Formula  Case  Theory  Remark  Result
an adlayer of Cp on Ni(111)  1.32 nm² cell  RPBE//rev-vdW-DF2  not checked against measurements  mean formation energy per adsorbate (0.8 per nm², against CH4(g) and H2(g)) 6.11 eV; mean formation energy per adsorbate (1.5 per nm², against CH4(g) and H2(g)) 6.21 eV; mean formation energy per adsorbate (2.3 per nm², against CH4(g) and H2(g)) 6.28 eV; mean formation energy per adsorbate (3.0 per nm², against CH4(g) and H2(g)) 6.50 eV
Al(CH3)/Mo(111)  1.2 nm² cell  r²SCAN+rVV10//rev-vdW-DF2  not checked against measurements  mean formation energy per adsorbate (0.8 per nm², against Al(s), CH4(g) and H2(g)) -1.33 eV; mean formation energy per adsorbate (2.5 per nm², against Al(s), CH4(g) and H2(g)) -1.41 eV; mean formation energy per adsorbate (4.2 per nm², against Al(s), CH4(g) and H2(g)) -1.36 eV; mean formation energy per adsorbate (5.8 per nm², against Al(s), CH4(g) and H2(g)) -1.22 eV; mean formation energy per adsorbate (6.7 per nm², against Al(s), CH4(g) and H2(g)) -1.20 eV; mean formation energy per adsorbate (8.3 per nm², against Al(s), CH4(g) and H2(g)) -1.00 eV
NH2 adlayer on the Si-terminated C49-TiSi2(021) surface (a < c < b)  1.36 nm² cell  rev-vdW-DF2  not checked against measurements; the surface itself rearranges  mean formation energy per adsorbate (11.1 per nm², against NH3(g) and H2(g)) -0.65 eV; mean formation energy per adsorbate (11.8 per nm², against NH3(g) and H2(g)) -0.58 eV; mean formation energy per adsorbate (12.5 per nm², against NH3(g) and H2(g)) -0.51 eV; mean formation energy per adsorbate (14.7 per nm², against NH3(g) and H2(g)) -0.33 eV
an adlayer of CH3O on Ni-terminated δ-Ni2Si(100) (axes b < a < c)  1.05 nm² cell  optB88-vdW//rev-vdW-DF2  not checked against measurements; the surface itself rearranges; at best metastable in rev-vdW-DF2  mean formation energy per adsorbate (11.5 per nm², against CH4(g), H2O(g) and H2(g)) 0.97 eV
an adlayer of Cp on Rh(111)  1.57 nm² cell  rev-vdW-DF2  not checked against measurements  mean formation energy per adsorbate (0.6 per nm², against CH4(g) and H2(g)) 3.55 eV; mean formation energy per adsorbate (1.3 per nm², against CH4(g) and H2(g)) 3.61 eV; mean formation energy per adsorbate (1.9 per nm², against CH4(g) and H2(g)) 3.67 eV; mean formation energy per adsorbate (2.5 per nm², against CH4(g) and H2(g)) 3.73 eV; mean formation energy per adsorbate (3.2 per nm², against CH4(g) and H2(g)) 4.18 eV
atomic C adlayer on Ru(10-11)  0.93 nm² cell  rev-vdW-DF2  lies above a mixture of thinner and denser layers in rev-vdW-DF2  mean formation energy per adsorbate (9.7 per nm², against CH4(g) and H2(g)) 1.47 eV
an adlayer of OH on Si-terminated Mo5Si3(110)  1.01 nm² cell  r²SCAN+rVV10//rev-vdW-DF2  not checked against measurements; the surface itself rearranges  mean formation energy per adsorbate (19.9 per nm², against H2O(g) and H2(g)) -0.56 eV
adlayer of iPr-amd on Co(0001)  1.33 nm² cell, iPr-amd: N,N'-diisopropylacetamidinate  optB88-vdW//rev-vdW-DF2  not checked against measurements  mean formation energy per adsorbate (0.8 per nm², against CH4(g), NH3(g) and H2(g)) 5.19 eV; mean formation energy per adsorbate (1.5 per nm², against CH4(g), NH3(g) and H2(g)) 5.29 eV; mean formation energy per adsorbate (2.3 per nm², against CH4(g), NH3(g) and H2(g)) 6.10 eV
layer of H adatoms on the (110) surface of CoSi2 with mixed Co-Si termination  1.21 nm² cell  r²SCAN+rVV10//rev-vdW-DF2  not checked against measurements; lies above a mixture of thinner and denser layers in rev-vdW-DF2  mean formation energy per adsorbate (2.5 per nm², against H2(g)) -0.39 eV
layer of Br adatoms on the Si-terminated (110) surface of Mo3Si  1.35 nm² cell  r²SCAN+rVV10//rev-vdW-DF2  not checked against measurements; the surface itself rearranges  mean formation energy per adsorbate (10.3 per nm², against Br2(g)) -1.35 eV
an adlayer of OH on Mo/N-terminated β-Mo2N(001)  1.08 nm² cell  r²SCAN+rVV10//rev-vdW-DF2  not checked against measurements  mean formation energy per adsorbate (0.9 per nm², against H2O(g) and H2(g)) -1.10 eV; mean formation energy per adsorbate (3.7 per nm², against H2O(g) and H2(g)) -1.34 eV; mean formation energy per adsorbate (5.6 per nm², against H2O(g) and H2(g)) -1.31 eV; mean formation energy per adsorbate (7.4 per nm², against H2O(g) and H2(g)) -1.29 eV; mean formation energy per adsorbate (9.3 per nm², against H2O(g) and H2(g)) -1.28 eV; mean formation energy per adsorbate (11.1 per nm², against H2O(g) and H2(g)) -1.22 eV
an adlayer of CH3O on Al/Ni-terminated NiAl(110)  0.94 nm² cell  r²SCAN+rVV10//rev-vdW-DF2  not checked against measurements; the surface itself rearranges  mean formation energy per adsorbate (8.5 per nm², against CH4(g), H2O(g) and H2(g)) 0.30 eV; mean formation energy per adsorbate (9.6 per nm², against CH4(g), H2O(g) and H2(g)) 0.36 eV
CN/Al3Ta(110) adlayer system with Al termination  1.4 nm² cell  rev-vdW-DF2  not checked against measurements; the surface itself rearranges; lies above a mixture of thinner and denser layers in rev-vdW-DF2  mean formation energy per adsorbate (2.9 per nm², against CH4(g), NH3(g) and H2(g)) 2.13 eV
atomic F adlayer on the Ni/Si-terminated NiSi(010) surface (b < a < c)  1.16 nm² cell  optB88-vdW//rev-vdW-DF2  not checked against measurements; at best metastable in rev-vdW-DF2; lies above a mixture of thinner and denser layers in rev-vdW-DF2  mean formation energy per adsorbate (7.8 per nm², against F2(g)) -4.13 eV; mean formation energy per adsorbate (8.7 per nm², against F2(g)) -4.01 eV
adlayer of Cp on Si-terminated MnP-type RhSi(011) (axes b < a < c)  1.58 nm² cell  RPBE//rev-vdW-DF2  not checked against measurements; a forced packing, past saturation  mean formation energy per adsorbate (5.7 per nm², against CH4(g) and H2(g)) 7.74 eV
CH3O adlayer on the N-terminated ε-TaN(10-11) surface  1.12 nm² cell  optB88-vdW//rev-vdW-DF2  not checked against measurements  mean formation energy per adsorbate (0.9 per nm², against CH4(g), H2O(g) and H2(g)) -1.28 eV; mean formation energy per adsorbate (1.8 per nm², against CH4(g), H2O(g) and H2(g)) -1.29 eV; mean formation energy per adsorbate (3.6 per nm², against CH4(g), H2O(g) and H2(g)) -1.27 eV; mean formation energy per adsorbate (5.4 per nm², against CH4(g), H2O(g) and H2(g)) -1.13 eV; mean formation energy per adsorbate (6.3 per nm², against CH4(g), H2O(g) and H2(g)) -1.03 eV; mean formation energy per adsorbate (7.1 per nm², against CH4(g), H2O(g) and H2(g)) -0.95 eV
layer of Cl(ads) on Si-terminated hex-MoSi2(10-11)  1.07 nm² cell  r²SCAN+rVV10//rev-vdW-DF2  not checked against measurements  mean formation energy per adsorbate (0.9 per nm², against Cl2(g)) -2.42 eV; mean formation energy per adsorbate (3.7 per nm², against Cl2(g)) -2.21 eV
CHC overlayer on HfN(100) with both Hf and N exposed  1.03 nm² cell  RPBE//rev-vdW-DF2  not checked against measurements; the program warned about an electronic state  mean formation energy per adsorbate (1.0 per nm², against CH4(g) and H2(g)) 3.54 eV; mean formation energy per adsorbate (7.8 per nm², against CH4(g) and H2(g)) 3.88 eV
Si-terminated (210) surface of HfSi (indexed with b < c < a) with a layer of adsorbed I atoms  1.07 nm² cell  optB88-vdW//rev-vdW-DF2  not checked against measurements; at best metastable in rev-vdW-DF2  mean formation energy per adsorbate (8.4 per nm², against I2(g)) -1.22 eV
layer of I adatoms on the (100) surface of TiN with mixed N-Ti termination  1.07 nm² cell  r²SCAN+rVV10//rev-vdW-DF2  not checked against measurements  mean formation energy per adsorbate (6.5 per nm², against I2(g)) -1.62 eV; mean formation energy per adsorbate (7.5 per nm², against I2(g)) -1.48 eV; mean formation energy per adsorbate (8.4 per nm², against I2(g)) -1.32 eV
atomic H adlayer on Cu(111)  0.9 nm² cell  r²SCAN+rVV10//rev-vdW-DF2  -  mean formation energy per adsorbate (15.5 per nm², against H2(g)) -0.31 eV; mean formation energy per adsorbate (17.7 per nm², against H2(g)) -0.27 eV
CN adlayer on the Si-terminated WSi2(112) surface (tetragonal phase)  1.24 nm² cell  rev-vdW-DF2  not checked against measurements; the surface itself rearranges; may be far too high, as forms that rebuild the surface were set aside  mean formation energy per adsorbate (11.3 per nm², against CH4(g), NH3(g) and H2(g)) 2.72 eV; mean formation energy per adsorbate (12.9 per nm², against CH4(g), NH3(g) and H2(g)) 2.74 eV
an adlayer of atomic Pt on Pt(111)  1.29 nm² cell  optB88-vdW//rev-vdW-DF2  not checked against measurements  mean formation energy per adsorbate (0.8 per nm², against Pt(s)) 1.11 eV; mean formation energy per adsorbate (14.8 per nm², against Pt(s)) 0.03 eV; mean formation energy per adsorbate (16.3 per nm², against Pt(s)) 0.02 eV
NH2/NbSi2(10-12) adlayer system with Si termination  1.53 nm² cell  r²SCAN+rVV10//rev-vdW-DF2  not checked against measurements; the surface itself rearranges  mean formation energy per adsorbate (7.8 per nm², against NH3(g) and H2(g)) -0.85 eV; mean formation energy per adsorbate (9.8 per nm², against NH3(g) and H2(g)) -0.72 eV; mean formation energy per adsorbate (11.7 per nm², against NH3(g) and H2(g)) -0.57 eV; mean formation energy per adsorbate (13.7 per nm², against NH3(g) and H2(g)) -0.45 eV
an adlayer of SiCl on Ir(111)  1.03 nm² cell  RPBE//rev-vdW-DF2  -  mean formation energy per adsorbate (1.0 per nm², against SiH4(g), HCl(g) and H2(g)) -2.50 eV; mean formation energy per adsorbate (1.9 per nm², against SiH4(g), HCl(g) and H2(g)) -2.46 eV; mean formation energy per adsorbate (2.9 per nm², against SiH4(g), HCl(g) and H2(g)) -2.42 eV; mean formation energy per adsorbate (3.9 per nm², against SiH4(g), HCl(g) and H2(g)) -2.37 eV; mean formation energy per adsorbate (4.8 per nm², against SiH4(g), HCl(g) and H2(g)) -2.33 eV; mean formation energy per adsorbate (6.8 per nm², against SiH4(g), HCl(g) and H2(g)) -2.19 eV
adsorbed Cl atoms on the Si-terminated IrSi(011) facet (b < a < c setting)  1.57 nm² cell  rev-vdW-DF2  not checked against measurements  mean formation energy per adsorbate (0.6 per nm², against Cl2(g)) -2.23 eV; mean formation energy per adsorbate (2.5 per nm², against Cl2(g)) -2.23 eV; mean formation energy per adsorbate (5.1 per nm², against Cl2(g)) -2.18 eV; mean formation energy per adsorbate (6.4 per nm², against Cl2(g)) -2.02 eV; mean formation energy per adsorbate (7.6 per nm², against Cl2(g)) -1.93 eV; mean formation energy per adsorbate (8.9 per nm², against Cl2(g)) -1.82 eV
adlayer of EtCp on Al-terminated RuAl(100)  1.61 nm² cell  rev-vdW-DF2  not checked against measurements  mean formation energy per adsorbate (0.6 per nm², against CH4(g) and H2(g)) 5.77 eV; mean formation energy per adsorbate (1.2 per nm², against CH4(g) and H2(g)) 5.74 eV; mean formation energy per adsorbate (1.9 per nm², against CH4(g) and H2(g)) 5.71 eV; mean formation energy per adsorbate (2.5 per nm², against CH4(g) and H2(g)) 5.70 eV; mean formation energy per adsorbate (3.1 per nm², against CH4(g) and H2(g)) 5.95 eV; mean formation energy per adsorbate (4.3 per nm², against CH4(g) and H2(g)) 6.43 eV
C/RuSi(110) with mixed Ru/Si termination (CsCl-type)  0.97 nm² cell  optB88-vdW//rev-vdW-DF2  not checked against measurements; the surface itself rearranges; lies above a mixture of thinner and denser layers in rev-vdW-DF2  mean formation energy per adsorbate (6.2 per nm², against CH4(g) and H2(g)) 2.59 eV; mean formation energy per adsorbate (8.2 per nm², against CH4(g) and H2(g)) 2.61 eV; mean formation energy per adsorbate (10.3 per nm², against CH4(g) and H2(g)) 2.63 eV; mean formation energy per adsorbate (12.3 per nm², against CH4(g) and H2(g)) 2.63 eV
CH3O/Al3Ti(110) adlayer system with Al termination  1.4 nm² cell  rev-vdW-DF2  not checked against measurements; the surface itself rearranges; at best metastable in rev-vdW-DF2; may be far too high, as forms that rebuild the surface were set aside  mean formation energy per adsorbate (13.6 per nm², against CH4(g), H2O(g) and H2(g)) 0.41 eV
atomic phosphorus adsorbed as a layer on Al-terminated θ-CuAl2(001)  1.46 nm² cell  rev-vdW-DF2  not checked against measurements; the surface itself rearranges  mean formation energy per adsorbate (5.5 per nm², against PH3(g) and H2(g)) -1.53 eV; mean formation energy per adsorbate (6.2 per nm², against PH3(g) and H2(g)) -1.40 eV; mean formation energy per adsorbate (6.8 per nm², against PH3(g) and H2(g)) -1.29 eV; mean formation energy per adsorbate (8.2 per nm², against PH3(g) and H2(g)) -1.05 eV
CN overlayer on CoAl(110) with both Al and Co exposed  0.91 nm² cell  r²SCAN+rVV10//rev-vdW-DF2  not checked against measurements; the surface itself rearranges; at best metastable in rev-vdW-DF2; the energy of spin polarization is rev-vdW-DF2's; the slab's lower magnetic state isn't used  mean formation energy per adsorbate (7.7 per nm², against CH4(g), NH3(g) and H2(g)) 2.21 eV
adlayer of TiCp on Al-terminated γ-TiAl(110)  1.37 nm² cell  rev-vdW-DF2  not checked against measurements  mean formation energy per adsorbate (0.7 per nm², against Ti(s), CH4(g) and H2(g)) 3.79 eV; mean formation energy per adsorbate (2.2 per nm², against Ti(s), CH4(g) and H2(g)) 3.75 eV; mean formation energy per adsorbate (2.9 per nm², against Ti(s), CH4(g) and H2(g)) 3.72 eV; mean formation energy per adsorbate (3.7 per nm², against Ti(s), CH4(g) and H2(g)) 4.12 eV; mean formation energy per adsorbate (4.4 per nm², against Ti(s), CH4(g) and H2(g)) 4.46 eV